- Na3LiTh2S6 in C2/m: HSE calculated min. direct gap 3.74 eV, calculated Eg (with SOC) 3.73 eV, calculated minimum direct band gap with spin-orbit coupling 3.73 eV
- K3Tl3MnBr8 in R-3m, No. 166: HSE calculated min. direct gap 4.31 eV, calculated Eg (with SOC) 4.01 eV
- C2H6Zn in P2_1/c, No. 14: r2SCAN+rVV10 calculated min. direct gap 4.81 eV
- C12H24S4 in P21: HSE calculated min. direct gap 5.42 eV, calculated Eg (with SOC) 5.42 eV